1. K2MnTe2 (Ibam): r2SCAN+rVV10 density 3.64 g/cm³, energy above competing phases -37 meV/atom, cohesive energy 3.14 eV/atom
2. Ca2MgBe6Al3As9 (P63): r²SCAN density 3.85 g/cm³, cohesive energy 3.68 eV/atom